Computed values

We ran r²SCAN+rVV10 on CsLa₂Br₅ [No. 140] and found that its density is 5.11 g/cc, its decomposition energy ΔEd (compound minus competing phases) is 35 meV per atom and its E_coh is 4.14 eV atom⁻¹. When perovskite YGaO3 [Pnma] (no spin) is calculated with DFT (r2SCAN), the density is 6.25 g/cc and the E_coh is 6.10 eV atom⁻¹. When CuPdO2 [Pmmm] is calculated with DFT (PBE), the density is 6.94 g/cc, the decomposition energy ΔEd (compound minus competing phases) is 27 meV per atom, the E_coh is 3.88 eV atom⁻¹ and the DOS at the Fermi level is 0.57 per eV per atom. When hexagonal SrNiO₃ [No. 194] is calculated with DFT (PBEsol), the density is 5.53 g/cc. When Mg₃SiO₅ [No. 148] is calculated with DFT (r2SCAN), the density is 2.74 g/cc and the E_coh is 5.56 eV atom⁻¹. When K₂NaCoCl₆ [No. 148] is calculated with r²SCAN+rVV10, the density is 2.65 g/cc, the decomposition energy ΔEd (compound minus competing phases) is 23 meV per atom and the E_coh is 3.30 eV atom⁻¹. When half-Heusler ZrRuSb is calculated with DFT (r2SCAN), the density is 8.29 g/cc, the E_coh is 5.51 eV atom⁻¹ and the DOS at the Fermi level is 1.32 per eV per atom. When spinel ZnCo₂S₄ is calculated with DFT (PBE), the density is 4.63 g/cc, the decomposition energy ΔEd (compound minus competing phases) is 14 meV per atom and the E_coh is 3.87 eV atom⁻¹. We ran DFT (r2SCAN) on 2H-CuScO₂ [No. 194] and found that its density is 4.59 g/cc, its decomposition energy ΔEd (compound minus competing phases) is 8 meV per atom and its E_coh is 5.99 eV atom⁻¹. When Ra₂MgTeO₆ [No. 166] is calculated with DFT (r2SCAN), the density is 7.91 g/cc, the decomposition energy ΔEd (compound minus competing phases) is -68 meV per atom and the E_coh is 4.83 eV atom⁻¹. In experiments on PBr3 (Pnma), the density is 3.47 g/cm³ (from unit cell). We ran PBE+D3 on PBr₃ [No. 62] and found that its density is 3.48 g/cc. When CaH(NH₂) [No. 62] is calculated with DFT (r2SCAN), the density is 1.58 g/cc, the decomposition energy ΔEd (compound minus competing phases) is 31 meV per atom and the E_coh is 3.42 eV atom⁻¹. We ran r²SCAN+rVV10 on Rb₂NaRhBr₆ [No. 164] and found that its density is 4.11 g/cc, its decomposition energy ΔEd (compound minus competing phases) is 14 meV per atom and its E_coh is 3.14 eV atom⁻¹. When Ag₂BiTeI₃ [No. 6] is calculated with r²SCAN+rVV10, the density is 6.36 g/cc, the decomposition energy ΔEd (compound minus competing phases) is 31 meV per atom and the E_coh is 2.55 eV atom⁻¹. We ran r²SCAN+rVV10 on Eu₂HfO₄ [No. 139] and found that its density is 8.74 g/cc, its decomposition energy ΔEd (compound minus competing phases) is 66 meV per atom and its E_coh is 6.73 eV atom⁻¹. When YBeB2 [Pbam] is calculated with DFT (r2SCAN), the density is 3.86 g/cc, the decomposition energy ΔEd (compound minus competing phases) is 221 meV per atom, the E_coh is 5.38 eV atom⁻¹ and the DOS at the Fermi level is 0.46 per eV per atom. When NaAg₂BiF₆ [No. 14] is calculated with DFT (r2SCAN), the density is 6.11 g/cc and the E_coh is 3.51 eV atom⁻¹. We ran DFT (r2SCAN) on UW₂B₆ [No. 166] and found that its density is 12.70 g/cc, its decomposition energy ΔEd (compound minus competing phases) is -13 meV per atom, its E_coh is 7.00 eV atom⁻¹ and its DOS at the Fermi level is 0.30 per eV per atom. We ran DFT (r2SCAN) on LuAlB₄ [No. 55] and found that its density is 6.95 g/cc, its decomposition energy ΔEd (compound minus competing phases) is -42 meV per atom, its E_coh is 5.99 eV atom⁻¹ and its DOS at the Fermi level is 0.12 per eV per atom. When NaVO3 (Pnma) is measured, the density is 2.92 g/cm³ (β, metamunirite, calculated from unit cell, X-ray). When NaVO3 [Pnma] is calculated with DFT (PBE), the density is 2.75 g/cc, the decomposition energy ΔEd (compound minus competing phases) is 18 meV per atom and the E_coh is 5.48 eV atom⁻¹. As measured, AuIn2 (Fm-3m) has a density of 10.3 g/cm³. We ran DFT (PBE) on AuIn₂ [No. 12] and found that its density is 9.82 g/cc, its decomposition energy ΔEd (compound minus competing phases) is 65 meV per atom, its E_coh is 2.74 eV atom⁻¹ and its DOS at the Fermi level is 0.35 per eV per atom. In the lab, LiAlSiO4 (eucryptite) shows a density of 2.67 g/cm³ (specific gravity). When LiAlSiO₄ [No. 74] is calculated with DFT (r2SCAN), the density is 3.59 g/cc, the decomposition energy ΔEd (compound minus competing phases) is 92 meV per atom and the E_coh is 5.98 eV atom⁻¹. When Zr₅BSb₃ [No. 193] is calculated with DFT (r2SCAN), the density is 7.64 g/cc, the E_coh is 5.59 eV atom⁻¹ and the DOS at the Fermi level is 0.314 per eV per atom. We ran DFT (PBE) on MnInSn [No. 129] and found that its density is 7.32 g/cc, its decomposition energy ΔEd (compound minus competing phases) is 97 meV per atom, its E_coh is 3.04 eV atom⁻¹ and its DOS at the Fermi level is 0.48 per eV per atom. We ran r²SCAN+rVV10 on CaCoSi [No. 129] and found that its density is 3.75 g/cc, its decomposition energy ΔEd (compound minus competing phases) is 19 meV per atom, its E_coh is 4.48 eV atom⁻¹ and its DOS at the Fermi level is 0.48 per eV per atom. When ScPt₂Ga [No. 225] (NM calculation) is calculated with DFT (r2SCAN), the density is 13.02 g/cc, the E_coh is 5.57 eV atom⁻¹ and the DOS at the Fermi level is 0.41 per eV per atom. In the lab, AgInSe2 (I-42d) shows a density of 5.81 g/cm³ (chalcopyrite, X-ray). When tetragonal AgInSe₂ is calculated with r²SCAN+rVV10, the density is 5.71 g/cc and the decomposition energy ΔEd (compound minus competing phases) is -25 meV per atom. We ran DFT (r2SCAN) on BaIrAsH [No. 129] and found that its density is 8.35 g/cc, its E_coh is 4.31 eV atom⁻¹ and its DOS at the Fermi level is 0.37 per eV per atom. In the lab, MnCl2 (R-3m) shows a cohesive energy of 240.4 kcal/mol. In the lab, MnCl2 (scacchite, R-3m) shows a density of 2.977 g/cm³ (given as specific gravity). When MnCl2 [P-31m] is calculated with DFT (r2SCAN), the density is 3.21 g/cc, the decomposition energy ΔEd (compound minus competing phases) is 21 meV per atom and the E_coh is 3.54 eV atom⁻¹. When Ti₃RhPd₂Si₃ [No. 38] is calculated with DFT (r2SCAN), the density is 6.87 g/cc, the decomposition energy ΔEd (compound minus competing phases) is 38 meV per atom, the E_coh is 5.52 eV atom⁻¹ and the DOS at the Fermi level is 0.69 per eV per atom. When K₃N₂F₉ [No. 155] is calculated with r²SCAN+rVV10, the density is 2.04 g/cc, the decomposition energy ΔEd (compound minus competing phases) is 123 meV per atom and the E_coh is 2.93 eV atom⁻¹. When Ac₃Te₂I₅ [No. 11] is calculated with r²SCAN+D4, the density is 6.10 g/cc and the decomposition energy ΔEd (compound minus competing phases) is 51 meV per atom.